Computed values

GGA-PBEsol gives HfZr3C2 in P-3m1 (remark: doubtful: the average over energy may be far from the value at the Fermi level itself, and can even change the other way) a density of electronic states g(E) within roughly 0.4 eV on either side of the Fermi level of 0.795 states/eV per atom.
HSE06 gives Lu substituting for Sc in ScTi3 in P63/mmc (1 in 6) a density of electronic states g(E) within roughly 0.4 eV on either side of the Fermi level of 0.708 states/eV per atom.